First-principles data

1. chalcopyrite AgGaSe2 [I-42d], Co substituting for Ag, 1 in 8: DD-RSH-CAM (remark: doubtful: the moment doesn't fit the electron count, so bands are partly filled on this k-mesh) theoretical width of the largest electronic gap close to EF 1.456 eV, theoretical E_LUMO − E_HOMO 0.000 eV, total spin magnetic moment of the cell 2.5 Bohr magnetons, largest on-site spin moment 2.702 Bohr magnetons; vs lab value: undoped AgGaSe2 (I-42d): band gap = 1.8 eV
2. Hf₃Ru₄Al [Pmmm]: LDA D(E) averaged from about 0.4 eV below to about 0.4 eV above EF 0.350 states/eV per atom
3. CrMo₂WPt₄Pd₄ [Pmm2]: PBEsol net magnetic moment μ 0.1 μB/atom
4. Nb₄Mn₅Al [P4/mmm], neutral Mn vacancy defect (next to 6 Mn and 8 Nb), 40-atom supercell: r2SCAN D(E) averaged from about 0.4 eV below to about 0.4 eV above EF 0.523 states/eV per atom, spin polarisation in the vicinity of the Fermi level 2.47 %, largest on-site spin moment 3.511 Bohr magnetons